Computed values

With HSE06, we obtain for GaCdAgTe₃ (space group #8) (temperature: 300) a lattice contribution to the thermal conductivity at 300 K, maximum over all directions (Boltzmann transport, HSE06) of 2.45 W m⁻¹ K⁻¹, an isotopically pure mean κL at 300 K (HSE06, BTE) of 2.30 W m⁻¹ K⁻¹, a 4ph share of the total scattering rate of heat-carrying phonons at 300 K (HSE06 phonon BTE) of 21.3 %, a Λ at κ_cum/κL = 0.5 (HSE06 phonon BTE, 300 K) of 97.2 nm, a κL along a at 300 K (HSE06, BTE) of 2.27 W m⁻¹ K⁻¹ and a lattice thermal conductivity along the b axis at 300 K from the Boltzmann transport equation with HSE06 of 2.45 W m⁻¹ K⁻¹. Calculations on the (061) facet of Mo₅Ta₇ (space group #65) with r2SCAN yield a surface energy of 2.8 J m-2. With Boltzmann equation in r2SCAN, we obtain for NiY₂BaO₅ (space group #71) a wave-like tunneling fraction of the lattice thermal conductivity at 300 K from the Boltzmann transport equation with r2SCAN of 13.81 % and a mean relative phonon linewidth at 300 K (r2SCAN) of 4.3 %. With HSE06, we obtain for ScY₂N₃ (space group #164) a net magnetization of 0.0 Bohr magnetons per atom. With Ziman's formula (on r2SCAN's electron-phonon coupling, with PBEsol's spin-orbit correction), we obtain for Hf5Si3 (space group P63/mcm) a relative temperature coefficient of the electron-phonon resistivity, d(ln ρ)/dT, at 300 K of 0.365 % per K. Calculations on chalcopyrite zinc tin arsenide with r2SCAN+rVV10 yield a formation energy of -0.2 eV per atom. Measurements on it find a formation enthalpy of -58.6 kJ/mol, or -0.152 eV/atom. With r2SCAN+U, we obtain for Sr2MgWO6 (space group I4/m) (temperature: 300) a c-axis lattice thermal conductivity at 300 K from the Boltzmann transport equation with r2SCAN+U of 3.01 W m⁻¹ K⁻¹. Calculations on ZrTe2O8 (space group C2/c) with G0W0 from r2SCAN yield a G₀W₀ onset energy for fast impact ionization by hot electrons of 8.24 eV, a theoretical Eg (G0W0, as used in the ionization rates) of 3.48 eV, a G0W0 onset energy for rapid impact ionization by hot holes of 6.2 eV and a G0W0 quasiparticle lifetime of electrons 15 eV above the conduction band minimum of 2.33 fs. Calculations on Ti₅O₂ (space group #12) with r2SCAN yield an elastic modulus of 252 GPa. With r2SCAN+U, we obtain for Mn₂K₃O₈ (space group #166) (remark: the magnetic order is undecided) a largest site-resolved magnetic moment of 0.49 μ_B, a saturation magnetisation μ_0M_s of 0.06 T, an abs((N_↑ − N_↓)/(N_↑ + N_↓)) at EF of 100 % and an energy by which FM order is favored over the best competing order of 1 meV per magnetic atom. With AMSET without the carriers' screening of phonons (r2SCAN's bands fitted to HSE06's, with spin-orbit coupling), we obtain for AlBe₂CuTe₄ (space group #121) a fraction of electron scattering due to polar phonons in the pure crystal at 900 K of 90 %, a ratio of the maximum n-type power factor along the best axis to the worst-axis power factor at the same carrier concentration (AMSET, 900 K) of 1.3, a peak n-type thermoelectric power factor S²σ at 900 K along the most favorable axis, from AMSET of 53.0 μW/(cm K²), an AMSET n-type conductivity at 900 K for n = 10¹⁹ cm⁻³ of 53 S/cm and a μe (n = 10¹⁹ cm⁻³, 900 K, AMSET) of 33 cm²/Vs. With PBEsol, we obtain for Sc2Ir6B (space group Fm-3m) a D_calc of 16.44 g/cm³, an energy relative to competing phases of -103 meV atom⁻¹ and a Fermi-level density of states of 0.41 per eV per atom.